r2SCAN-D4//ωB97X-D3(BJ) run on H-loss channel forming WH3⁻ in DEA to gaseous WH4 (remark: not checked against measurements) finished: 0 K thermochemical threshold energy = 2.10 eV